formula  symmetry  method  shear modulus [GPa]  Young's modulus (Y) [GPa]
Bi2O2S  Pnnm  r2SCAN meta-GGA  30  77
GdRu2Si  Cmcm  r2SCAN meta-GGA  52  141
Cu₂MgSnTe₄  I4̄2m, no. 121  r2SCAN+rVV10  19  51
Ag₃Hg₂Ga₃Te₈  P4̄, no. 81  r2SCAN+rVV10  16  43